Simulation summary

compound, symmetry, functional, result
HfPt4Cu3, I4/mmm, r2SCAN, average Bader volume of Hf 11.3 Å^3; average Bader volume of Pt 18.1 Å^3; average Bader volume of Cu 10.7 Å^3
Cs3InBi2, Ibam, r²SCAN+rVV10, average Bader volume of Cs 44.2 Å^3; average Bader volume of In 27.7 Å^3; average Bader volume of Bi 60.1 Å^3
Ra3EuTa2O9, P-3m1, r2SCAN, average Bader volume of Ra 25.7 Å^3; average Bader volume of Eu 15.9 Å^3; average Bader volume of Ta 9.3 Å^3; average Bader volume of O 13.8 Å^3
V3Sb(PO4)6, P1, r2SCAN, average Bader volume of V 6.5 Å^3; average Bader volume of Sb 8.5 Å^3; average Bader volume of P 2.8 Å^3; average Bader volume of O 15.6 Å^3